{"compound": "fluorinated alpha-Al₂O₃(0001), 10.2 F/nm²", "system": "reaction Al* + F* + Sn(acac)2(g) → Al(acac)* + SnF(acac)(g) at a top Al atom (originally bonded to 3 F and 3 O), in a rebuilt form of the surface, 1.37 nm² cell", "method": "RPBE//r2SCAN+rVV10", "remark": "not checked against measurements; the starting site has a lower form; the surface has many rebuilt forms, and lower ones may exist", "reaction energy of the ligand's uptake [eV]": -1.16}
{"compound": "HfO₂(1̄11) (monoclinic, fluorinated surface, 18.3 F/nm²)", "system": "reaction Hf* + F* + Ga(NMe2)3(g) → Hf(NMe2)* + GaF(NMe2)2(g) at a top Hf atom (originally bonded to already come out onto the surface, 6.3 Å from its site, and has 6 F), in a rebuilt form of the surface, 1.31 nm² cell", "method": "ωB97M-V//r2SCAN+rVV10", "remark": "not checked against measurements; the surface has many rebuilt forms, and lower ones may exist; the surface is metastable, as it has a lower form", "reaction energy of the ligand's uptake [eV]": 0.24}
{"compound": "(011̄2) face of α-AlF₃ after addition of one AlF₃ formula unit", "system": "reaction Al(C2H5)2* + F* + C2H6(g) → Al(C2H5)3* + HF(g) at the added Al atom (originally bonded to 5 F), 1.92 nm² cell", "method": "RPBE//r2SCAN+rVV10", "remark": "not checked against measurements; a state may be metastable", "reaction energy of the ligand's uptake [eV]": 3.06}